{"compound": "Bi₂Ge₅Sn₂Te₁₀", "space_group": "R3m, #160", "method": "hybrid DFT (HSE06)", "calculated smallest direct gap [eV]": 0.51}
{"compound": "CuGeI3", "space_group": "P3m1", "method": "r²SCAN+D4", "calculated smallest direct gap [eV]": 0.75}